Simulation summary

1. zinc-blende cadmium telluride, P<sub>Te</sub>–In<sub>Cd</sub> complex, q = 0, C3v: HSE06 at r2SCAN's lattice bond length P-In (at the defect, 64-site cell, one k-point) 2.519 Å